Computed values

With PBE0, we obtain for a missing oxygen atom in A-type lanthanum oxide a transition level ε(2+/+) measured from the VBM of 4.06 eV, a transition level ε(+/0) measured from the VBM of 4.52 eV and a transition level ε(0/2-) measured from the VBM of 5.46 eV.
Calculations on the (100) surface of Ho2Al (Pnma) (ending in Ho over Ho and Al) with r2SCAN yield an out-of-plane displacement of outer holmium atoms (positive away from the slab centre) of -0.17 Å.
Calculations on C vacancy in Y4C7 (P21/c) (site 4e at 0.21 0.12 0.95) with DD-RSH-CAM yield a transition level ε(3+/2+) measured from the VBM of 0.25 eV and a transition level ε(3+/2+) measured down from the CBM of 0.87 eV.
Calculations on interstitial O in HfO2 (Pca21) with r2SCAN with HSE06 band edges yield a transition level ε(2+/+) measured from the VBM of 0.73 eV, a transition level ε(2+/+) measured down from the CBM of 5.35 eV, a transition level ε(+/0) measured from the VBM of 0.78 eV, a transition level ε(+/0) measured down from the CBM of 5.31 eV, a transition level ε(0/2-) measured from the VBM of 2.21 eV and a transition level ε(0/2-) measured down from the CBM of 3.88 eV.
With r2SCAN, we obtain for a neutral missing oxygen atom in yttrium orthoaluminate (YAlO₃) (Pnma, #62) (Wyckoff 4c, x = 0.48, y = 0.25, z = 0.58, oxygen-rich) an energy of formation with atoms fixed at their unrelaxed positions of 7.10 eV and a change in net magnetisation of 0.0 μ_B.
With r2SCAN, we obtain for a hole trapped by its own lattice distortion in silver zinc phosphate (AgZnPO₄) (P2₁/c, #14) a polaron stabilization energy of 0.69 eV, a trap level above the valence band edge of 1.67 eV, a strain energy of the distorted lattice of 0.98 eV and a barrier height for site-to-site hopping of 0.20 eV.
With r2SCAN+U+rVV10, we obtain for the (100) surface of Mn(OH)Cl (Pnma) (ending in OHCl over Mn) an energy of occupied surface states above the valence band maximum of 0.20 eV and a mean in-plane tensile surface stress of 0.6 N/m.
With r2SCAN+rVV10 with HSE06 band edges, we obtain for vanadium on the antimony site in BiSb₃Te₆ (R3̄m, #166) a no. of unpaired electrons for defect charge 0 of 2 and a no. of unpaired electrons for defect charge -1 of 3.
Calculations on interstitial H in Sr2RhTaO6 (I4/m) with HSE06 yield a transition level ε(+/0) measured from the VBM of 2.43 eV and a transition level ε(+/0) measured down from the CBM of 0.59 eV.
With r2SCAN, we obtain for the (11-20) surface of NaSr3SbO6 (R-3c) (ending in 2 Sr over 2 O) a γ_surf of 1.0 J m-2.
Calculations on the (0001) facet of Hf₂Ti₃N₄ (P3̄m1, #164) (terminated by Ti over N and Hf) with r2SCAN yield a γ_surf of 2.6 J m-2.
Calculations on a neutral Li vacancy in Cs4KLiFe2F12 (R-3m) (Li-rich) with r2SCAN+U yield a formation energy E_f of 6.0 eV.